Cu2OsHf3 (P-3m1), (10-12) surface plane / r2SCAN / work function 4.13 eV